DFT results

crystal  space group  case  method  result
cubic ZnBe3Te4  No. 215  H interstitial defect (H(i))  the study of a defect (r²SCAN, against HSE06's band edges)  defect formation energy for a midgap Fermi level, minimized over the allowed atomic chemical potentials 1.67 eV
zinc-blende boron phosphide  -  H interstitial defect (H(i))  the study of a defect (r²SCAN+rVV10, against HSE06's band edges, with one trapped carrier's self-interaction removed)  defect formation energy for a midgap Fermi level, minimized over the allowed atomic chemical potentials 3.32 eV
fergusonite yttrium niobate  -  Ar interstitial defect (Ar(i))  the study of a defect (r²SCAN, against HSE06's band edges)  defect formation energy for a midgap Fermi level, minimized over the allowed atomic chemical potentials 6.19 eV; interstitial formation energy at mid-gap (elemental reference) 6.19 eV
triclinic LiZn3InS5  No. 1  P on the S site (P(S))  the study of a defect (r²SCAN, against HSE06's band edges)  defect formation energy for a midgap Fermi level, minimized over the allowed atomic chemical potentials 1.36 eV
rhombohedral GeWSiN4  No. 160  C on the N site (C(N))  the study of a defect (r²SCAN+rVV10, against HSE06's band edges)  defect formation energy for a midgap Fermi level, minimized over the allowed atomic chemical potentials 1.54 eV
triclinic BaSrC3  No. 2  N on the C site (N(C))  the study of a defect (r²SCAN+rVV10, against HSE06's band edges)  defect formation energy for a midgap Fermi level, minimized over the allowed atomic chemical potentials -0.10 eV
orthorhombic Cu3Be2B3Te8  No. 17  H interstitial defect (H(i))  the study of a defect (r²SCAN+rVV10, against HSE06's band edges)  defect formation energy for a midgap Fermi level, minimized over the allowed atomic chemical potentials 1.30 eV
rhombohedral NaLaSe2  No. 166  As on the Se site (As(Se))  the study of a defect (r²SCAN+rVV10, against HSE06's band edges)  defect formation energy for a midgap Fermi level, minimized over the allowed atomic chemical potentials 0.96 eV
orthorhombic BeSiN2 (beryllium silicon nitride)  No. 33  F interstitial defect (F(i))  the study of a defect (r²SCAN, against HSE06's band edges)  defect formation energy for a midgap Fermi level, minimized over the allowed atomic chemical potentials 6.43 eV; formation energy of interstitial F at mid-gap, referenced to elemental F 2.13 eV
orthorhombic antiperovskite Ba3SiO  -  La on the Ba site (La(Ba))  the study of a defect (r²SCAN+rVV10, against HSE06's band edges)  defect formation energy for a midgap Fermi level, minimized over the allowed atomic chemical potentials 0.30 eV
monoclinic AgGaSeS  No. 9  P on the S site (P(S))  the study of a defect (r²SCAN, against HSE06's band edges)  defect formation energy for a midgap Fermi level, minimized over the allowed atomic chemical potentials 0.88 eV
RhSnBr5  P21  In on Sn's site  the study of a defect (r²SCAN+rVV10, against HSE06's band edges)  defect formation energy for a midgap Fermi level, minimized over the allowed atomic chemical potentials 1.30 eV
BeSiAs2  Pna21  interstitial H  the study of a defect (r²SCAN, against HSE06's band edges)  defect formation energy for a midgap Fermi level, minimized over the allowed atomic chemical potentials 1.88 eV
hexagonal Ca3PbO  No. 194  H interstitial defect (H(i))  the study of a defect (r²SCAN, against HSE06's band edges)  defect formation energy for a midgap Fermi level, minimized over the allowed atomic chemical potentials 0.45 eV
Li4Be3ZnSb4  I-42m  interstitial H  the study of a defect (r²SCAN, against HSE06's band edges)  defect formation energy for a midgap Fermi level, minimized over the allowed atomic chemical potentials 1.48 eV
orthorhombic K2PdSb2  No. 63  H interstitial defect (H(i))  the study of a defect (r²SCAN, against HSE06's band edges)  defect formation energy for a midgap Fermi level, minimized over the allowed atomic chemical potentials 1.01 eV
cubic Ba2PtHfO6  No. 225  missing O atom (V(O))  the study of a defect (r²SCAN+rVV10, against HSE06's band edges)  defect formation energy for a midgap Fermi level, minimized over the allowed atomic chemical potentials 2.12 eV
orthorhombic MgBe3Te4  No. 31  Sb on the Te site (Sb(Te))  the study of a defect (r²SCAN, against HSE06's band edges, with one trapped carrier's self-interaction removed)  defect formation energy for a midgap Fermi level, minimized over the allowed atomic chemical potentials 0.38 eV
HfTa2ON4  Cmcm  Al on Hf's site  the study of a defect (r²SCAN, against HSE06's band edges)  defect formation energy for a midgap Fermi level, minimized over the allowed atomic chemical potentials 2.35 eV
cubic Ag3TaTe4  No. 215  H interstitial defect (H(i))  the study of a defect (r²SCAN, against HSE06's band edges)  defect formation energy for a midgap Fermi level, minimized over the allowed atomic chemical potentials 1.82 eV
As2O3  P21  Ge on As's site  the study of a defect (r²SCAN+rVV10, against HSE06's band edges)  defect formation energy for a midgap Fermi level, minimized over the allowed atomic chemical potentials 1.35 eV
tetragonal Mg3In2Sn3As8  No. 111  Ge on the In site (Ge(In))  the study of a defect (r²SCAN+rVV10, against HSE06's band edges)  defect formation energy for a midgap Fermi level, minimized over the allowed atomic chemical potentials -0.86 eV
cubic zinc telluride  -  H interstitial defect (H(i))  the study of a defect (r²SCAN, against HSE06's band edges)  defect formation energy for a midgap Fermi level, minimized over the allowed atomic chemical potentials 2.28 eV
triclinic IrSbPS4Br3  No. 2  Si on the P site (Si(P))  the study of a defect (r²SCAN+rVV10, against HSE06's band edges)  defect formation energy for a midgap Fermi level, minimized over the allowed atomic chemical potentials 0.72 eV